| formula | symmetry | theory | result |
|---|---|---|---|
| Br6PbPd | R-3m | LDA | lowest optical-branch frequency at the BZ center (negative for an imaginary mode) -58.10 cm⁻¹ |
| NiPd2Ta | I4/mmm | PET-OMat-S (machine-learned potential) | lowest optical-branch frequency at the BZ center (negative for an imaginary mode) 129.6 cm⁻¹ |
| B2Nb3Sn2Ti | P3m1 | PBEsol | lowest optical-branch frequency at the BZ center (negative for an imaginary mode) 74.70 cm⁻¹ |
| CuNaSe3Zr | Cmcm | SevenNet-0 (machine-learned potential) | lowest optical-branch frequency at the BZ center (negative for an imaginary mode) 37.56 cm⁻¹ |
| Au2CoSn | F-43m | MACE-MPA-0 (machine-learned potential) | lowest optical-branch frequency at the BZ center (negative for an imaginary mode) 84.18 cm⁻¹ |
| I2SSr2 | R-3m | SevenNet-0+D3(BJ) (machine-learned potential) | lowest optical-branch frequency at the BZ center (negative for an imaginary mode) 42.51 cm⁻¹ |
| SrCuSF | P4/nmm | PBEsol | lowest optical-branch frequency at the BZ center (negative for an imaginary mode) 76.71 cm⁻¹; direction-averaged optical dielectric constant 5.524; directionally averaged long-wavelength refractive index 2.350 |
| Ge2PdPtSi2 | R-3m | MACE-MPA-0 (machine-learned potential) | lowest optical-branch frequency at the BZ center (negative for an imaginary mode) 35.09 cm⁻¹ |
| Ag4Pd2Ti | C2/m | PET-MAD-S 1.6 (machine-learned potential) | lowest optical-branch frequency at the BZ center (negative for an imaginary mode) 89.88 cm⁻¹ |
| BaCo3Ni2 | P6/mmm | PBEsol | lowest optical-branch frequency at the BZ center (negative for an imaginary mode) 86.73 cm⁻¹ |
| ordered Hg0.2Zn0.8S0.2Se0.8 | I-4m2 | PET-OMat-S (machine-learned potential) | lowest optical-branch frequency at the BZ center (negative for an imaginary mode) 26.55 cm⁻¹ |
| ordered Ba1.5Sr0.5RhO4 | P-3m1 | MACE-MPA-0 (machine-learned potential) | lowest optical-branch frequency at the BZ center (negative for an imaginary mode) -135.3 cm⁻¹ |